DFT results

CoCr2(110) slab [I4/mmm], film 8.5 angstroms in thickness by HSE06 -> density of states within about 0.2 eV of the Fermi energy 0.542 states/eV per atom
Ni2TiTe3 [P21/m], neutral Ti_Ni (8-fold site), calculated in a cell of 24 atoms by r2SCAN+rVV10 -> average displacement of first-nearest-neighbor atoms away from the defect site 0.081 angstrom, largest displacement magnitude among host-lattice atoms 0.172 angstrom
tetragonal double perovskite strontium zinc tungstate, K_Sr, on 1 of 6 sublattice sites by GGA-PBEsol (remark: doubtful) -> net spin magnetization integrated over the cell 0.120 μ_B, maximum site-projected spin moment 0.023 μ_B
Nb2Se3Te [P-6m2], As_Te, on 1 of 6 sublattice sites by HSE06+D3(BJ) (remark: doubtful: it includes the strain energy of another functional's geometry) -> substitutional energy 0.74 eV
Hg4Cd3STe6 [Cm], Li_Hg (site 4 of 4), 25% Li doping by HSE06 -> calculated largest eigenvalue gap in the neighborhood of the Fermi level 0.826 eV, calculated E_LUMO − E_HOMO 0.000 eV
CrPO4F [C2/c], Cl_O (site 1 of 2), on 1 of 16 sublattice sites by CAM-B3LYP (remark: doubtful) -> calculated largest eigenvalue gap in the neighborhood of the Fermi level 3.419 eV
Bi4Se3Te3 [Cm] by HSE06+D3(BJ) -> calculated band gap Eg 0.51 eV
In3Pt2 [P-3m1] by GGA-PBEsol -> density of states within about 0.2 eV of the Fermi energy 0.227 states/eV per atom
GaCr8Ta3 [P3m1], neutral V_Cr (site 1 of 4), calculated in a cell of 36 atoms by HSEsol -> density of states within about 0.4 eV of the Fermi energy 0.506 states/eV per atom
ZrHfGe2 [Pmc21] by r²SCAN -> atomic volume 18.5 Å3/atom
Ti5O2(001) slab [C2/c], film 5.4 angstroms in thickness by r2SCAN+rVV10 -> density of states within about 0.2 eV of the Fermi energy 0.855 states/eV per atom
Ru3MoSi2 [P4/mmm], Co_Ru (13-fold site), on 1 of 12 sublattice sites by GAM (remark: doubtful: it includes the strain energy of another functional's geometry) -> substitutional energy 0.67 eV